Al3NbO12P2 (C222_1, No. 20) | r2SCAN | magnetic moment 0.00 μB per atom
BeIn7V7O32S (P1, No. 1) | r2SCANh | magnetic moment 0.00 μB per atom